Calculated properties

We ran ωB97X-D3(BJ) on gaseous Fe(PF3)2 (name: bis(trifluorophosphine)iron) and found that its Fe(center)–P(ligand) distance is 2.090 Å and its bond angle ∠(P–Fe–P) is 97 degrees.
We ran r2SCAN on a freestanding 0.75-nm-thick (110)-oriented thin film of CoSi2 [Fm-3m] (slab of 4 atomic layers, ordered H adlayer (5 atoms/nm²) on the top surface) and found that its perpendicular offset Δz of H above the highest-lying atom of the film is 0.92 Å, its smallest H adatom–Co nearest-neighbour separation is 1.62 Å and its smallest H adatom–Si nearest-neighbour separation is 1.67 Å.
We ran r2SCAN+rVV10 on the reaction Si-H + H2 → Si-H + H2 of one molecule with one Si-H bond in hydrogenated a-SiC containing 42 atom % H (Si40C44H60 supercell) (at one 1.48 Å bond picked as typical, with the attacked Si bonded to H at 1.48, C at 1.84, C at 1.88 and C at 1.95 Å, and the leaving H to 1 Si, with the molecule beside it, before it reacts) (remark: the glass is a bond-switching model) and found that its separation between the Si under attack and the departing H is 1.48 Å, its separation between the Si under attack and the incoming molecule's attacking H is 3.78 Å, its H(attacking)–H(transferred) distance is 0.75 Å and its H···H separation (leaving atom to transferred atom) is 2.47 Å.
We ran DD-PBE0 on (O2)_i in amorphous In–Ga–Zn–O (In:Ga:Zn = 2:3:1) (next to a void, where at charge 0 it settles as triplet-state O2, both O atoms lacking metal bonds, Fermi level at the bottom of the conduction band, O2 gas as the reference state) (remark: a learned potential made the glass; not checked against measurements, and a related check on crystals missed; without dispersion; one site in one model) and found that its formation energy in charge state 0 is 1.21 eV and its formation energy in charge state -1 is -0.07 eV.
We ran r2SCAN+rVV10 on HfO2:In (Pca2₁, 6.25% cation-site substitution, 1.56% of O sites vacant for charge balance) ((001) growth plane, +2% biaxial strain, disorder represented by a single quasi-random Hf30In2O63 supercell) and found that its ECN(In) is 6.1, its average length of bonds to In is 2.200 Å, its ECN(Hf) is 6.6, its average length of bonds to Hf is 2.141 Å, its ECN(O) is 3.4 and its average length of bonds to O is 2.144 Å.
When (O2)_i in amorphous In–Ga–Zn–O (In:Ga:Zn = 1:1:2) (next to a void, where at charge 0 it settles as triplet-state O2, both O atoms lacking metal bonds, Fermi level at the bottom of the conduction band, O2 gas as the reference state) is calculated with HISS (remark: a learned potential made the glass; not checked against measurements, and a related check on crystals missed; without dispersion; one site in one model; includes a lasting rearrangement of the glass), the formation energy in charge state -1 is -0.31 eV and the formation energy in charge state -2 is -1.94 eV.
We ran r2SCAN + Boltzmann transport with a constant mean free path on Ca4Rh3H12 [Im-3m] (cell and coordinates from the r²SCAN meta-GGA) (remark: this method missed its lab check; the mean Hall coefficient's sign depends on the scattering that is assumed; the bands' parts of the mean Hall coefficient nearly cancel, so unequal scattering could change even its sign) and found that its ordinary RH (295 K, B → 0) is -0.918 ×10⁻¹⁰ m³/C.
We ran PBEsol (partly with r2SCAN force constants) + T-matrix and Boltzmann transport on the point defect P(O) in monoclinic HfO2 (threefold-coordinated O site, charge state +5, P relaxed off-site into an interstitial–vacancy-like configuration, free-carrier scattering neglected, defect concentration 1×10²⁰ cm⁻³, lattice parameters a < b < c) (remark: the same calculation in r2SCAN missed its lab check on dopants that give free carriers; the defect's scattering is probably a little low; the host's anharmonic force constants fit less well than usual) and found that its κph (∥ a, 300 K) is 8.69 W m-1 K-1, its lattice thermal conductivity along the b axis at 300 K is 9.65 W m-1 K-1 and its κ_lat normal to the ab plane at 300 K is 7.71 W m-1 K-1.
When the reaction [C5H14NSi]* + MoO2Cl2 → Cl* + [C5H14NSi]MoO2Cl* at a full inhibitor layer of (dimethylamino)trimethylsilane (bound by SiMe3(NMe2) → SiC5H14N* + ½ H2; 1.8 per nm²) on clean Pt(111) (slab cell with a surface area of 1.67 nm²) is calculated with rev-vdW-DF2//r2SCAN+rVV10 (remark: not checked against measurements; the top may be a constrained point on the way into the layer), the energy of the transition state with respect to the separated reactants is -0.05 eV.
We ran r2SCAN + defect scattering theory on the point defect Pd(Mo) in Mo [Im-3m] and found that its residual resistivity per atomic percent in the dilute limit is 6.81 μΩ cm per at.%.
We ran LAK on r2SCAN geometries on InGaZnO4 (R3m) doped with titanium to 7.7×10²⁰ atoms/cm³ (6.25% of the indium sites) (non-SOC calculation, crystal with distinct Ga and Zn layers, ordered array of charge-neutral dopants, undoped lattice constants from r2SCAN) (remark: not checked against measurements; dopant states pin the Fermi level, so the carrier count is an estimate) and found that its mean energy of the third-lowest Ti d level in the conduction band (above the valence band edge) is 5.08 eV, its bottom of the third-lowest Ti d level in the conduction band (above the valence band edge) is 4.99 eV, its top of the third-lowest Ti d level in the conduction band (above the valence band edge) is 5.26 eV, its filling of the third-lowest Ti d level in the conduction band is 0.0 % and its share on Ti of the third-lowest Ti d level in the conduction band is 48 %.
We ran HSE06 (partly with r2SCAN force constants) + T-matrix on interstitial Al in zinc-blende GaAs [F-43m] (charge +3) (remark: not checked against measurements; the defect's scattering is probably a little low; a weak resonance can come from the cell's size) and found that its resonant frequency of phonon–defect scattering is 4.1 THz.
We ran ωB97M-V//ωB97X-D3(BJ) on the gas-phase dissociation Hthd → (CH3)2CC(OH)CHC(O)C(CH3)3 + CH3 (parent molecule: 2,2,6,6-tetramethyl-3,5-heptanedione (enol)) (remark: not checked against measurements) and found that its bond dissociation energy D_0 is 3.16 eV.
We ran r2SCAN-D4//PBE0-D3(BJ) on the gas-phase reaction Mo(NEtMe)6 + H2O → Mo(NEtMe)5(OH) + HNEtMe (remark: not checked against measurements; the barrier from the reactants' complex may be much higher) and found that its ΔH‡ (298 K), one step, relative to separated reactants is 170.9 kJ mol⁻¹.
When O vacancy in the vicinity of the a-InGa3Zn2O8/a-Al2O3 interface (interface 1, depth 4.2 Å into a-Al2O3, 4 aluminum neighbors) is calculated with TASK (remark: one site in one model; a metastable level in HSE06; the same calculation in HSE06 missed its lab check), the (+1/0) charge transition level above the VBM of amorphous InGa3Zn2O8 is 2.64 eV.
We ran rev-vdW-DF2 on CH3NH/Co(0001) (remark: this method missed its lab check) and found that its ΔEf (vs. CH4(g), NH3(g), H2(g)) is 0.47 eV.
When the reaction OH* + PhPO3H2 → C6H6O3P* + H2O (PhPO3H2 = phenylphosphonic acid) on SiOCH model surface of methylated a-SiO2 (2.8 Si-CH3/nm², 1.4 OH/nm²) (slab cell with a surface area of 1.45 nm²) is calculated with r2SCAN+rVV10 (remark: this method missed its lab check on barriers; one patch of a glass that a learned potential made; the slab may have a lower form), the transition-state energy relative to the adsorbed state is 1.94 eV and the energy of the transition state with respect to the separated reactants is 0.51 eV.
When one H atom captured by and sitting in an O vacancy of amorphous InGaZnO4 (Fermi level at the conduction band minimum (CBM), statistics over 47 possible electron trap sites) is calculated with DD-PBE0 (remark: a learned potential made the glass; not checked against measurements), the percentage of sites whose stable charge state is +1 is 94 % and the percentage of sites whose stable charge state is -1 is 6 %.
We ran r2SCAN on a N3≡Ga• dangling bond near the SiO2/Al0.25Ga0.75N polar-face interfaces (0.6 Å into the Al0.25Ga0.75N from interface 1, the metal face, (0001), of Al0.25Ga0.75N against SiO2, total charge 0, reaction: Ga• + HF → Ga-F + H) (remark: one path at one site in one model; the released atom ends up bonded, not free; an end point may not be fully relaxed; the path dips below its end; not checked against measurements) and found that its EFS relative to neutral DB + HF(g) is -1.71 eV.
We ran HSE06 on the O(i)-O(i) complex in β-Si3N4 (charge -1, spin 1/2, about C1 symmetry, nucleus: O with 2 Si at 1.64 to 1.69 Å, part of the defect, 2.24 Å from the atom with the most spin) and found that its ¹⁷O Fermi contact term is -32.0 MHz, its uniaxial hyperfine constant b of the oxygen-17 nucleus (A∥ = a + 2b) is -15.2 MHz, its ¹⁷O nuclear quadrupole coupling e²Qq/h is -4.26 MHz, its η is 0.49, its N↑ − N↓ in the atom's Voronoi cell is 0.082 electrons and its local s-channel spin population (PAW-sphere projection) is 0.004 electrons.
When wz-AlN with a cation-site Sc concentration of 41.7% (unstressed single-domain crystal, disorder represented by a single Al28Sc20N48 quasirandom cell) is calculated with PBEsol, the C11 is 284 GPa, the C12 is 153 GPa, the C13 is 138 GPa, the C33 is 142 GPa and the C44 is 100 GPa.
When interstitial C at the 1/2⟨110⟩ edge dislocation in Ir [Fm-3m] (Burgers vector 1/2⟨110⟩, line along ⟨112⟩, glide plane (111), one defect per 9.4 Å of line) is calculated with RPBE on PBEsol geometries (remark: the same calculation in r2SCAN missed its lab check in other metals), the Eb to the dislocation, positive if attractive is 1.54 eV.
When gaseous Ir(acac)(CO)2 (10 Pa in 100 Pa of N2, acac: acetylacetonate) is calculated with unimolecular rate theory on CCSD(T)//PBE0-D3(BJ) (remark: the same calculation in ωB97M-V missed its lab check on main-group rates), the log₁₀ k_uni,tot (s⁻¹), upper bound for one-step decomposition at T = 100 °C is -21.3, the log₁₀ k_uni,tot (s⁻¹), upper bound for one-step decomposition at T = 200 °C is -12.9, the log₁₀ k_uni,tot (s⁻¹), upper bound for one-step decomposition at T = 300 °C is -7.4, the log₁₀ k_uni,tot (s⁻¹), upper bound for one-step decomposition at T = 400 °C is -3.6 and the lower-limit temperature for total one-step unimolecular decomposition at 0.01 s⁻¹ is 450 °C.
We ran DD-PBE0 on HSE06 geometries on the C(i)-P(Si) complex in 4H-SiC (4H polytype, charge 0, spin 1/2, on the hexagonal site of Si, about Cs symmetry, nucleus: C with 1 P at 1.80 Å and 3 Si at 1.88 to 1.93 Å, 2.84 Å from the atom with the most spin, mean of 2 alike) and found that its ¹³C isotropic hyperfine parameter a_iso is 32.3 MHz, its dipolar part of the ¹³C hyperfine interaction, (A∥ − A_iso)/2 is 2.92 MHz and its N↑ − N↓ in the atom's Voronoi cell is 0.030 electrons.
When an O atom (in C2HF3O2; bonded to C, and to Si of the surface) of reacted CF3COOH (inserted into a surface Si-Si bond) on OH- and H-passivated Si(100)-2×1 (one of each per dimer, OH lining one side of the row and H the other) (θ = 0.85 nm⁻²) is calculated with HSE06 ΔSCF on r2SCAN+rVV10 geometries (remark: not checked against measurements; other products may be lower), the O 1s XPS chemical shift referenced to the O atom bonded to C in the free CF3COOH molecule is -2.94 eV.
When the reaction 3 RhCl(PF3)2(g) + 11/2 SiH4(g) → Rh3Si4(s) + 6 PF3(g) + 3/2 SiCl2(g) + 11 H2(g) is calculated with rev-vdW-DF2 (remark: this method missed its lab check, putting depositions too far uphill), the ΔEel for the reaction is -6.29 eV, the free energy of reaction, ΔGr, at 200 °C and a partial pressure of 1 bar for each gas is -12.78 eV, the free energy of reaction, ΔGr, at 300 °C and a partial pressure of 1 bar for each gas is -13.98 eV and the free energy of reaction, ΔGr, at 400 °C and a partial pressure of 1 bar for each gas is -15.19 eV.
When Sc replacing Al at the Σ3 (112) symmetric tilt boundary about [1-10] in Cu3Au-type Al3Sc (one antisite atom per 1.64 nm², at an Al site 0.9 Å from the boundary plane) is calculated with r2SCAN (remark: not checked against measurements), the solute binding energy relative to a substitutional site in bulk Al3Sc, negative if bound is -0.87 eV.
When the reaction H2* → 2 H* on Al/Ni-terminated NiAl(110) precovered with 8.5 O per nm² (lateral cell area: 0.94 nm²) is calculated with r2SCAN+rVV10//rev-vdW-DF2 (remark: the same calculation in rev-vdW-DF2 missed its lab check on clean surfaces' barriers), the Ea from the adsorbed reactant is 0.19 eV, the Ea of the reverse step, with the products adsorbed apart as the reference is 0.31 eV, the Ea,app (from the gas-phase reactant) is 0.10 eV and the TS energy shift, covered minus clean surface, gas-referenced is 0.13 eV.
When a C atom (bonded to 2 H, C and S) of intact adsorbed EtSH on clean (110)-oriented RuAl surface (θ = 1.00 nm⁻²) is calculated with RPBE ΔSCF on r2SCAN+rVV10 geometries (remark: not checked against measurements; at best metastable, as a reacted form is lower), the core-level C 1s binding-energy shift (relative to C bonded to 2 H, C and S in gaseous EtSH, after adding the adsorbate-free surface's work function) is -1.83 eV.
We ran r2SCAN+rVV10+SOC on a vacancy of Sn in free-standing monolayer SnSe (puckered) (remark: an unsure charge correction; such values missed their lab check) and found that its trap level Et − Ev (2+/0) is -0.34 eV, its trap depth Ec − Et (2+/0) is 1.64 eV and its vacuum-referenced (+2/0) charge transition level is -4.98 eV.
We ran r2SCAN ΔSCF on r2SCAN+rVV10 geometries on a surface Ti atom (bonded to 8 Si, and to Cl and Al of the adsorbate; 0.1 Å above the adsorbate-free surface's top heavy atom) beside intact adsorbed AlCl3 on bare C54-TiSi2(001) (coverage 0.64 per nm²) (remark: its lab check passed, but had no case like this; the thin slab distorts; the surface is metastable, as it has a lower form; at best metastable, as a reacted form is lower; a bond of the surface opens) and found that its binding energy offset of the titanium 2p3/2 photoemission peak from the substrate's own peak is 0.85 eV, its initial-state term of ΔEB(Ti 2p3/2) relative to the substrate line is 1.28 eV and its Ti 2p3/2 final-state shift vs. the substrate line is -0.43 eV.
We ran r2SCAN on Cu interstitial migration in Nb4N3 [I4/mmm] (remark: not checked against measurements; a lower path may be missing) and found that its barrier to migration parallel to the (001) plane is 3.65 eV, its upper bound on the barrier to 3D long-range migration, Em is 4.99 eV and its dissolution energy of Cu at the rate-limiting saddle point (reference: bulk copper) is 6.60 eV.